Computed values

According to LAK on r2SCAN geometries, an O atom (neighbours Ga at 1.82 Å (which has 4 O), In at 2.10 Å (4 O), In at 2.12 Å (5 O); 3.36 Å from the defect) at an O vacancy with one H 3.8 Å away (charge 0; as H on metal; the missing O was bonded to 1 In and 2 Zn; the metals nearest to the vacant site are Zn at 1.8 Å, In at 1.9 Å, Zn at 2.1 Å, Zn at 2.5 Å and Zn at 3.2 Å) in InGaZnO<sub>4</sub> in a low-density amorphous state at 5.24 g/cm³ (remark: a learned potential made the glass; this form is never the stable one in HSE06) has a s contribution to the local spin moment in the PAW sphere of 0.006 electrons and a p-orbital spin population in the atom's PAW sphere of 0.057 electrons.

According to DFT-r2SCAN, an H atom (neighbours Ga at 1.56 Å (which has 3 O); nearest O at 2.51 and 2.71 Å) at an O vacancy holding one H (charge 0; as H on metal; the missing O was bonded to 3 Ga; nearest metals Ga at 1.7 Å, Ga at 2.5 Å, Ga at 2.7 Å, Ga at 3.2 Å and Ga at 3.7 Å) in amorphous Ga2O3 (remark: a learned potential made the glass; this form is never the stable one in HSE06) has a s contribution to the local spin moment in the PAW sphere of 0.005 electrons.

At the DFT-r2SCAN level, an H atom (neighbours In at 1.80 Å (which has 4 O), In at 2.33 Å (5 O); nearest O at 2.49 and 2.53 Å) at an O vacancy holding one H (charge 0; as H on metal; the missing O was bonded to 1 In and 2 Ga; nearest metals Ga at 1.7 Å, In at 1.9 Å, Ga at 2.3 Å, Ga at 3.3 Å and In at 3.4 Å) in amorphous indium gallium oxide with an atomic In:Ga ratio of 1:5 (remark: a learned potential made the glass; this form is never the stable one in HSE06) shows a s contribution to the local spin moment in the PAW sphere of 0.072 electrons.

At the LAK on r2SCAN geometries level, an O atom (neighbours Ga at 1.85 Å (which has 4 O), Zn at 1.89 Å (2 O), Zn at 1.90 Å (4 O); 3.25 Å from the defect) at an O vacancy with one H 4.0 Å away (charge 0; as H on metal; the missing O was bonded to 1 Ga and 3 Zn; the metals nearest to the vacant site are Zn at 1.6 Å, Zn at 1.7 Å, Zn at 1.8 Å, Zn at 3.5 Å and Zn at 3.5 Å) in amorphous In-Ga-Zn oxide (In:Ga:Zn = 1:3:6) (remark: a learned potential made the glass; this form is never the stable one in HSE06) shows a s contribution to the local spin moment in the PAW sphere of 0.006 electrons and a p-orbital spin population in the atom's PAW sphere of 0.049 electrons.